Simulation summary

clean GaSb(110), etch step (*Sb)2(*SbBr)GaBr → the surface without it + GaBr(g) (GaBr leaving; once the site has reacted with 1 Br2), in-plane supercell area: 1.58 nm2
functional: r²SCAN+rVV10
remark: it's only for a move to another site; the saddle may be that of another motion
Ga-Sb distance at the transition state (a bond that the reaction breaks, shortest of 3): 2.94 Å
Ga-Sb distance at the transition state (a bond that the reaction breaks, longest of 3): 5.16 Å
lower bound on the transition state's imaginary frequency: 87 cm-1